First-principles data

Within LDA, substitutional hafnium on the zirconium site (Hf_Zr) in ZrV2 [I41/amd, tetragonal] ((001)-oriented, in-plane biaxial strain of -1.2%, 1 of 8 sites doped) is found to have an electronic density of states near the Fermi level (within about 0.4 eV) of 1.737 states/eV per atom. Within PBEsol, Rb4HCl3 (110) [P4/mmm, tetragonal] (film thickness 9.7 Å) is found to have a surface energy of 0.11 J/m2. A (010) film of PdNiSi2 (thickness: approx. 11 Å, indexing: ordered cell, substitution: Sn for outermost Si) was studied in PBEsol, where its E_vac − EF equals 4.51 eV. Within MACE-MPA-0 (machine-learned potential), MgCdZn4O6 [Cm] is found to have a modulus of rigidity (Hill average) of 34.18 GPa, a polycrystalline Young's modulus (Hill) of 93.36 GPa, a VRH Poisson's ratio of 0.366, a longitudinal acoustic velocity (polycrystalline average) of 5.543 km/s, a vt (polycrystal) of 2.551 km/s and a Debye characteristic temperature from elastic data of 363.7 K. Substitutional tantalum on the hafnium site (TaHf) in HfNbSnS6 [P3m1, trigonal] (sublattice concentration 1/4) was studied in LDA (remark: doubtful: it includes the strain energy of another functional's geometry), where its substitution energy E_sub equals 1.68 eV. Within PBE+D3(BJ), a neutral native sulfur interstitial (S_i) in ordered Zr0.5Ti0.5S2 [P-3m1, trigonal] (24-atom supercell, elemental reference states) is found to have a formation energy of 1.50 eV. Within PBE, Ti4Al2CN [P-3m1, trigonal] (remark: doubtful: it includes the strain energy of another functional's geometry) is found to have an enthalpy of formation of -0.98 eV per atom. Within PBE, vacancy-ordered double perovskite Cs2PbCl6 (110) (film thickness 3.8 Å) is found to have a computed minimum direct band gap of 1.809 eV. AlN (110) [F-43m, cubic] (film thickness 9.3 Å) was studied in r2SCAN, where its electron affinity χ equals 2.68 eV. In experiments on AlN (P63mc), the electron affinity is 1.9 eV. Ge substituting for Si (next to 2 Pd, 5 Si, 2 Ti and 3 Zr) in Zr2TiPdSi4 [Pm] (12.5% Ge) was studied in AM05, where its electronic density of states near the Fermi level (within about 0.4 eV) equals 0.454 states/eV per atom. A neutral Zn vacancy (site 2 of 2) in Zn3SiGe2N6 [C2/m] (36-atom cell) was studied in LDA (remark: doubtful), where its total magnetization of the cell equals 0.000 μ_B. Within PW91, AgSe (110) [F-43m, cubic] (film thickness 10.5 Å) (remark: doubtful: it includes the strain energy of another functional's geometry) is found to have a surface energy of 0.25 J/m2. Pb3ZrTi2O9 [P4mm] was studied in PBEsol, where its cell length a equals 3.948 Å and its lattice parameter c equals 12.64 Å. LiInAsCl [R3m] was studied in revPBE, where its V/N equals 28.9 Å³ per atom. A neutral selenium antisite on the sulfur site (SeS) (site 3 of 3) in ordered In2S2.5Se0.5 [C2, monoclinic] (40-atom supercell, elemental reference states) was studied in r2SCAN, where its formation energy equals 0.26 eV. monoclinic ZnWO4 (010) (film thickness 5.8 Å) was studied in PBE, where its electron affinity χ equals 3.95 eV.